DFT results

We ran HSE06//r²SCAN+rVV10 on the removal of one surface atom as SiH3(g) on H-covered Si(111) at 10.4 H atoms/nm², starting from the clean (2×2) reconstruction with adatoms and rest atoms (lateral cell area of 1.53 nm²) (remark: not checked against measurements; a rebuilt layer, which a real surface needn't reach; an upper bound) and found that its removal energy at the easiest site found, with any ligands taken from the surface is 2.92 eV.